Simulation summary

When Rh on Mg's site in MgO in Fm-3m (net spin 1 μB at charge 0 and 2 μB at charge -1) is calculated with hybrid DFT (HSE06), the transition level above valence band (0/-1) is 4.44 eV and the transition level below conduction band (0/-1) is 2.10 eV. We ran HSEsol on the vacancy-fluorine pair (Vac_La–F_O) in rhombohedral perovskite lanthanum aluminate (energetically preferred configuration in each charge state) (remark: not checked against measurements) and found that its transition level above valence band (0/-1) is 0.48 eV. When the boron-aluminum pair (B_Si–Al_Si) in beta-silicon nitride (energetically preferred configuration in each charge state) is calculated with DD-r2SCAN (remark: the pair may not be bound; not checked against measurements), the transition level above valence band (-1/-2) is 2.36 eV, the pressure coefficient of the transition level's height above the valence band (-1/-2) is 1 meV/GPa and the pressure coefficient of the transition level's depth below the conduction band (-1/-2) is 13 meV/GPa. When Pt on B's site in BN in F-43m is calculated with r2SCAN with HSE06 band edges (remark: spin-orbit coupling matters here, and is left out; less sure for a partly filled d or f shell; an unsure finite-size correction; the host's gap may be too narrow), the transition level above valence band (+2/+1) is 1.01 eV and the transition level below conduction band (+2/+1) is 4.78 eV. When the germanium-aluminum pair (Ge_Y–Al_Y) in cubic yttrium oxide (energetically preferred configuration in each charge state) is calculated with hybrid DFT (HSE06) (remark: its two charges lie on unlike sites or axes; not checked against measurements), the transition level above valence band (+1/-1) is 3.64 eV, the pressure coefficient of the transition level's height above the valence band (+1/-1) is 50 meV/GPa and the pressure coefficient of the transition level's depth below the conduction band (+1/-1) is -21 meV/GPa. When the vacancy-phosphorus pair (Vac_Si–P_Si) in α-quartz silica in P3221 (M_tot = 1 μ_B at q = 0, M_tot = 0 μ_B at q = -1, metastable state at q = -1) is calculated with HISS (remark: this method missed its lab check), the transition level above valence band (0/-1) is 5.15 eV and the transition level below conduction band (0/-1) is 3.83 eV. We ran DD-RSH-CAM on a vanadium substitutional on silicon in zircon-type hafnium silicate (remark: less sure for a partly filled d or f shell; a charge may not be stable; the carriers may be the host's own; this method missed its lab check) and found that its transition level above valence band (-2/-3) is 8.64 eV and its transition level below conduction band (-2/-3) is 0.26 eV. When Ti on W's site in free-standing monolayer 2H-WTe2 is calculated with hybrid DFT (HSE06) (remark: such values missed their lab check), the transition level above valence band (+1/0) is -0.06 eV, the transition level below conduction band (+1/0) is 1.59 eV, the transition level relative to the vacuum level (+1/0) is -5.06 eV, the transition level above valence band (0/-1) is 0.59 eV, the transition level below conduction band (0/-1) is 0.93 eV and the transition level relative to the vacuum level (0/-1) is -4.40 eV. We ran r2SCAN with HSE06 band edges on a cobalt substitutional on hafnium in ordered Hf0.5Zr0.5O2 in P-1 (alloy with ordered site occupancies) (remark: less sure for a partly filled d or f shell; the host's gap may be too narrow; this method missed its lab check) and found that its transition level above valence band (+1/0) is 0.87 eV, its transition level below conduction band (+1/0) is 4.51 eV, its transition level above valence band (0/-1) is 1.39 eV, its transition level below conduction band (0/-1) is 3.99 eV, its transition level above valence band (-1/-2) is 2.37 eV and its transition level below conduction band (-1/-2) is 3.01 eV. When a carbon substitutional on aluminum in sapphire (alumina) (μ_tot(q = +1) = 0 μB, μ_tot(q = 0) = 1 μB) is calculated with DFT (r2SCAN) (remark: this method missed its lab check), the transition level above valence band (+1/0) is 3.79 eV and the transition level below conduction band (+1/0) is 3.36 eV.